{"formula": "amorphous Ga-Zn-O with Ga:Zn = 2:1", "case": "Ga atom (bonded to 4 O and 1 H; to 5 O without the defect; 1.87 Å from the defect) at an O vacancy holding one H (charge +1; as H on metal; the missing O was bonded to 3 Ga; nearest metals Ga at 1.8 Å, Ga at 2.0 Å, Ga at 2.3 Å, Ga at 3.3 Å and Zn at 3.4 Å)", "xc": "LAK on r2SCAN geometries", "remark": "such values missed their lab check; a learned potential made the glass", "quadrupole coupling C_Q of ⁷¹Ga [MHz]": 23.3}
{"formula": "cubic Pt", "sg": "Fm-3m, No. 225", "case": "unsupported Ø 0.58 nm nanowire with [111] axial orientation, made, 12 atoms per period", "xc": "PBEsol", "remark": "its moments gain little, and may vanish with more k-points", "density of states at the Fermi level [states/(eV atom)]": 2.51}
{"formula": "unsupported 8-cation-layer (110) slab cleaved from ferroelectric o-Hf0.5Zr0.5O2 (Pca21)", "case": "P ∥ c, alternating Hf/Zr planes, 2 H2O(ads)/37 Å² on each face", "xc": "r2SCAN+rVV10", "remark": "not checked against measurements; sensitive to the arrangement of H", "spacing between cation layers 7 and 8 (counted from the face with the higher vacuum level) [Å]": 1.581}
{"formula": "gaseous Ti(NEt2)⁻", "case": "triplet, anion of: (diethylamido)titanium", "xc": "PBE0-D3(BJ)//ωB97X-D3(BJ)", "remark": "the singlet is spin-contaminated, so the true gap is probably about twice this", "electronic energy of the singlet relative to the triplet [eV]": 0.46}
{"formula": "amorphous Si2N2O surface with 1.7 NH2/nm², 3.4 OH/nm² and 3.4 NH/nm²", "case": "etch step (*O)SiF3 + HF(g) → *OH + SiF4(g) (HF breaking the last Si-O back bond; once the site has reacted with 2 HF; the site also has a dative bond to *NH2), at the Si that starts bonded to F at 1.64, F at 1.64, F at 1.67, N at 1.75 and O at 1.77 Å, whose 1.77 Å bond breaks, 1.18 nm² cell", "xc": "r2SCAN+rVV10", "remark": "one patch of a glass that a learned potential made; one site of one small amorphous model; the reference surface relaxed to a lower form; the surface is metastable, as it has a lower form", "highest occupied level of the slab (before the step, relative to vacuum) [eV]": -6.08, "lowest unoccupied level of the slab (before the step, relative to vacuum) [eV]": -1.62}
{"formula": "amorphous In-Ga-Zn oxide (In:Ga:Zn = 1:4:1)", "case": "Ga atom (neighbours O at 1.87, 1.95, 1.97, 1.97, 2.11 and 2.29 Å; nearest metal Ga at 2.89 Å; 4.45 Å from the defect) at an O vacancy (charge +1; the missing O was bonded to 1 In and 1 Ga; nearest metals Ga at 1.9 Å, In at 1.9 Å, Ga at 2.7 Å, Zn at 3.0 Å and Ga at 3.6 Å)", "xc": "HSE06 on r2SCAN geometries", "remark": "a learned potential made the glass; this form is never the stable one in HSE06", "net s spin on the atom (in its PAW sphere) [electrons]": 0.002, "net p spin on the atom (in its PAW sphere) [electrons]": 0.002, "net d spin on the atom (in its PAW sphere) [electrons]": 0.001}
{"formula": "reaction between adsorbed cyclo[C(C(CH3)2)CH(O)CHC(CH2)CHCH] and adsorbed O that yields adsorbed cyclo[C(C(CH2)(CH3))CH(O)CHC(CH2)CHCH] and OH on Ru(0001)", "xc": "r2SCAN+rVV10//rev-vdW-DF2", "remark": "not checked against measurements", "reaction energy (each species adsorbed separately) [eV]": -0.08}
{"formula": "gaseous TiH3Cl", "case": "name: chlorotrihydridotitanium", "xc": "binary-encounter-Bethe (BEB) theory on Hartree-Fock orbitals with an ωB97M-V threshold", "remark": "not checked against measurements; Hartree-Fock's electronic state may differ from DFT's", "total electron-impact ionization cross section at 100 eV [Å²]": 7.68, "total electron-impact ionization cross section at 200 eV [Å²]": 6.01, "total electron-impact ionization cross section at 500 eV [Å²]": 3.50, "total electron-impact ionization cross section at 1000 eV [Å²]": 2.12}
{"formula": "first intermediate in the aqueous cleavage of the Si-N bond of Si(OSiH3)(NH2)2-NHSiH3 (a cluster model of silicon oxynitride) by water", "case": "3 further explicit waters, in pure water, associative path; at this point: adduct", "xc": "ωB97M-V/SMD//B3LYP-D4", "Si-N Wiberg bond order (bond to the leaving group)": 0.76, "intrinsic atomic orbital charge on the central Si [e]": 1.76, "intrinsic atomic orbital charge on the leaving N [e]": -1.18}
{"formula": "C2H9N2⁺ in water", "case": "singlet, protonated at amine N; ligand, in any protonation state: ethylenediamine", "xc": "B3LYP-D4/C-PCM with no outer waters", "highest harmonic wavenumber [cm-1]": 3580}
{"formula": "the Ir2Si-terminated MnP-type IrSi(101) / 7 atomic planes of N-terminated rock-salt TiN(111) / Ir2Si-terminated MnP-type IrSi(101) junction", "case": "listed from the bottom up, matched at 4:14:4 surface cells, strained by up to 1.5%, each crystal's close-packed rows turned from the last one's by 9° then 9°, the two leads aligned", "xc": "r2SCAN", "remark": "this method missed its lab check; an idealized interface", "work of adhesion (between the lower IrSi and the TiN) [J/m²]": 1.96, "work of adhesion (between the TiN and the upper IrSi) [J/m²]": 1.95}
{"formula": "reaction Mo(PhMe)2(g) + 6 CH3CH(CH3)OH(g) → Mo(s) + 6 CH3C(CH3)O(g) + 14/3 CH3CHCH2(g)", "xc": "r2SCAN+rVV10//rev-vdW-DF2", "remark": "this method missed its lab check, putting depositions too far uphill", "electronic reaction energy [eV]": 2.84, "reaction free energy with each gas at 1 bar (200 °C) [eV]": -1.63, "reaction free energy with each gas at 1 bar (300 °C) [eV]": -2.46, "reaction free energy with each gas at 1 bar (400 °C) [eV]": -3.28}
{"formula": "a-InGaZnO4 at a low density of 4.75 g/cm³", "case": "Ga atom (bonded to 4 O; 3.93 Å from the defect) at an O vacancy (charge +2; the missing O was bonded to 1 In, 1 Ga and 1 Zn; nearest metals In at 2.3 Å, Zn at 2.4 Å, Ga at 2.7 Å, Zn at 2.9 Å and Zn at 3.5 Å)", "xc": "r2SCAN", "remark": "such values missed their lab check; a learned potential made the glass; includes a lasting rearrangement of the glass", "quadrupole coupling C_Q of ⁷¹Ga [MHz]": -24.8, "field-gradient asymmetry η": 0.74}
{"formula": "gas-phase reaction Al(CH3CH(CH3)O)Cl2 → Al(CH3)Cl2 + CH3CHO", "xc": "ωB97M-V//PBE0-D3(BJ)", "remark": "not checked against measurements", "reaction enthalpy at 298 K [kJ/mol]": 156.6}
{"formula": "ligand exchange [Zn(H2O)6]²⁺ + C3H6NO2⁻ ⇄ [Zn(C3H6NO2)(H2O)4]⁺ + 2 H2O in aqueous medium", "case": "ligand, in any protonation state: β-alaninate", "xc": "LC-ωPBE-D3(BJ)/SMD//B3LYP-D4 with no outer waters", "remark": "the same calculation in ωB97M-V/SMD missed its lab check; the method's mean absolute error on like measurements is 8.8 log units", "log10 of the binding constant at 25 °C": 14.0}
{"formula": "hydrogenated amorphous silicon carbonitride (SiCN:H) with 21% H (modelled as Si46N32C26H28)", "case": "one H2 molecule, at one cell's bottleneck, in a ring of 9 Si, 4 C and 5 N atoms, centred 1.55 Å from the nearest atom of the undisturbed glass, closest contact H to H 1.71 Å", "xc": "PBE0-D3(BJ) on r2SCAN+rVV10 geometries", "remark": "not checked against measurements; the glass is a bond-switching model; for the intact gas, which may also react with the glass", "barrier to permeation (highest point of the easiest path through the glass, relative to the free gas) [eV]": 0.71, "barrier to diffusion (highest point of the easiest path through the glass, relative to the lowest site) [eV]": 0.88}
{"formula": "added Zn atom in a-MgAl2O4", "case": "q = +2, average of the lowest-energy sites of the cells", "xc": "r2SCAN", "remark": "this method missed its lab check; a learned potential made the glass", "distance from Zn to its nearest atom [Å]": 1.98}
{"formula": "cubic In2O3", "case": "Cl_O center, [defect] = 1×10²⁰ cm⁻³, q = +1, ignoring scattering from mobile carriers", "xc": "HSE06 (partly with r2SCAN force constants) + T-matrix and Boltzmann transport", "remark": "the same calculation in r2SCAN missed its lab check on dopants that give free carriers; the defect's scattering is probably a little low", "mean phonon-defect scattering rate from the force-constant change alone (0.5 THz) [ns⁻¹]": 0.018, "mean phonon-defect scattering rate from the force-constant change alone (1 THz) [ns⁻¹]": 0.29, "mean phonon-defect scattering rate from the force-constant change alone (1.5 THz) [ns⁻¹]": 1.7, "mean phonon-defect scattering rate from the force-constant change alone (2 THz) [ns⁻¹]": 8.3, "mean phonon-defect scattering rate from the force-constant change alone (3 THz) [ns⁻¹]": 48, "mean phonon-defect scattering rate from the force-constant change alone (4 THz) [ns⁻¹]": 44}
{"formula": "monoclinic (P21/c) ZrO2 with Ge on 3.12% of the cation sites and uncompensated vacancies on 1.56% of the O sites", "case": "stress-free, one quasi-random Zr31GeO63 cell", "xc": "r2SCAN+rVV10", "remark": "not checked against measurements", "mean static permittivity (at fixed strain)": 19.7, "mean optical permittivity": 4.93, "lowest principal static permittivity (at fixed strain)": 16.4, "middle principal static permittivity (at fixed strain)": 20.7, "highest principal static permittivity (at fixed strain)": 22.1}
{"formula": "wurtzite ZnO (10-10) slab model (space group P63mc, 6 cation layers, no substrate)", "case": "double-sided adsorption, 1 NH3 per side per (2×1) cell of 34 Å²", "xc": "LDA on r2SCAN+rVV10 geometries", "remark": "not checked against measurements; sensitive to the arrangement of H", "magnitude of the difference between its faces' vacuum levels [eV]": 0.02}
{"formula": "silicon-rich hydrogenated amorphous silicon nitride (SiN:H) with 13% H (modelled as Si52N56H16)", "case": "reaction Si-N + HF → Si-F + H-N of one molecule with one Si-N bond, lowest found in a search over such bonds", "xc": "PBE0-D3(BJ) on r2SCAN+rVV10 geometries", "remark": "the same calculation in r2SCAN+rVV10 missed its lab check on reaction energies; the glass is a bond-switching model", "reaction energy (from the free gas and the empty glass, negative if favourable) [eV]": -1.83}
{"formula": "a-Ta2O5 with an OH site density of 4.7 sites/nm²", "case": "reaction C5H13O3Si* + H2O → C5H14O3Si + OH* at a full inhibitor layer of trimethoxy(propyl)silane (bound by Si(nPr)(OMe)3 + H* → SiC5H13O2* + CH4O; 1.6 per nm²), 1.27 nm² periodic slab, gas held at 10 Pa", "xc": "transition-state theory on optB88-vdW//r2SCAN+rVV10", "remark": "r2SCAN+rVV10 missed its lab check on layers' densities and losses; one patch of a glass that a learned potential made; the loss may only thin the layer; the slab has a lower form", "log10 of the net rate per site in s⁻¹, ignoring competing reactions (150 °C)": -10.0, "log10 of the net rate per site in s⁻¹, ignoring competing reactions (250 °C)": -6.2, "log10 of the net rate per site in s⁻¹, ignoring competing reactions (350 °C)": -4.0, "log10 of the net rate per site in s⁻¹, ignoring competing reactions (450 °C)": -3.1}
{"formula": "H_i near the interfaces of the HfO2/SiO2/Si(001) stack", "case": "0.7 Å from interface 1 into the Si, upper Si(001)–SiO2 interface, q = +1: bonded to 2 Si, q = -1: bonded to 1 Si", "xc": "HSE06", "remark": "one site in one model", "net spin moment (charge state -1) [μB]": 0.00, "length of the H atom's shortest bond, to Si (charge state -1) [Å]": 1.597, "intrinsic atomic orbital (IAO) charge of the H atom (charge state -1) [e]": -0.26}
{"formula": "Si(100)-(2×1), with one Cl on each dimer atom", "case": "etch step (*Si)2(*SiCl)SiCl + HCl(g) → (*Si)2SiCl2 + *SiHCl (HCl breaking the Si-Si dimer bond; biaxially strained by +2%), 1.23 nm² cell", "xc": "r2SCAN+rVV10", "remark": "its k-points omit Γ, so the gap may be too wide", "highest occupied level of the slab (before the step, relative to vacuum) [eV]": -6.37, "lowest unoccupied level of the slab (before the step, relative to vacuum) [eV]": -4.91}
{"formula": "gaseous InMe2(nPr)", "case": "name: dimethyl(propyl)indium", "xc": "CCSD(T)//ωB97X-D3(BJ)", "remark": "not checked against measurements", "vertical ionization energy [eV]": 8.63, "adiabatic ionization energy [eV]": 7.63, "adiabatic electron affinity [eV]": 0.31, "anion vertical detachment energy [eV]": 1.00}
{"formula": "gas-phase dissociative attachment (e + Ir(OH)2 → OH⁻ + Ir(OH))", "xc": "CCSD(T)//ωB97X-D3(BJ)", "remark": "not checked against measurements; a ground state's spin is unsure", "thermochemical threshold energy at 0 K [eV]": 2.23}
{"formula": "Al2O3 (amorphous)", "case": "one Ne atom, lowest-energy solute site in one amorphous cell, centred 2.58 Å from the nearest atom of the solute-free host, minimum solute–host separation r(Ne–O) = 2.65 Å", "xc": "r2SCAN+rVV10", "remark": "not checked against measurements; a learned potential made the glass", "solution energy (from the free gas, negative if bound) [eV]": 0.00, "zero-point correction to the solution energy [eV]": 0.03}
{"formula": "gas-phase dissociation SiMe(SiH3)⁺ → Si(SiH3) + CH3⁺", "xc": "ωB97M-V//ωB97X-D3(BJ)", "remark": "not checked against measurements", "dissociation energy at 0 K [eV]": 5.19}
{"formula": "amorphous SiO2 with 4.1 OH per nm²", "case": "reaction O-[C3H9Si]* + RuCpEt(CO)2 → O-Ru(C5H5)(CO)2* + [C3H9Si]Et (RuCpEt(CO)2 = dicarbonyl(cyclopentadienyl)(ethyl)ruthenium) at a full inhibitor layer of (dimethylamino)trimethylsilane (bound by SiMe3(NMe2) + H* → SiC3H9* + C2H7N; 2.8 per nm²), 1.45 nm² cell, gas at 10 Pa", "xc": "transition-state theory on ωB97M-V//r2SCAN+rVV10", "remark": "not checked against measurements; from a constrained structure, not a true saddle; one patch of a glass that a learned potential made; the final products' energy is unknown; the slab has a lower form; with estimated vibrations", "log10 of the net rate per site in s⁻¹, ignoring competing reactions (150 °C)": -38.9, "log10 of the net rate per site in s⁻¹, ignoring competing reactions (250 °C)": -31.7, "log10 of the net rate per site in s⁻¹, ignoring competing reactions (350 °C)": -26.8}
{"formula": "gaseous HfCl⁻", "case": "triplet, anion of: hafnium monochloride", "xc": "ωB97X-D3(BJ)", "Hf-Cl distance [Å]": 2.449}
{"formula": "AlH2(CH2CHCH2) adsorbed on the Al/Rh-terminated RhAl(110) surface", "xc": "detailed balance with unit sticking on r2SCAN+rVV10//rev-vdW-DF2", "remark": "the same calculation in rev-vdW-DF2 missed its lab check on binding energies", "log10 of the desorption rate constant in s⁻¹ (200 °C)": -21.7, "log10 of the desorption rate constant in s⁻¹ (300 °C)": -15.1, "log10 of the desorption rate constant in s⁻¹ (400 °C)": -10.5}
{"formula": "the gas-phase dissociative electron attachment e⁻ + Ti(NH2)(NMe2) → Ti(NMe2) + NH2⁻", "xc": "CCSD(T)//ωB97X-D3(BJ)", "remark": "not checked against measurements; a structure keeps a stray imaginary mode; a ground state's spin is unsure", "thermochemical threshold energy at 0 K [eV]": 3.52}